{"formula": "1T-palladium diselenide", "sg": "P-3m1, no. 164", "xc": "r²SCAN+rVV10", "formation enthalpy [eV/atom]": -0.32}
{"formula": "NaLuS2 (sodium lutetium sulfide)", "sg": "R-3m, no. 166", "xc": "DFT-PBE", "formation enthalpy [eV/atom]": -1.83}
{"formula": "Ta2WSi6", "sg": "C222", "xc": "DFT-r2SCAN", "formation enthalpy [eV/atom]": -0.38}
{"formula": "BeBC", "sg": "P-3m1, no. 164", "xc": "DFT-r2SCAN", "formation enthalpy [eV/atom]": 0.12}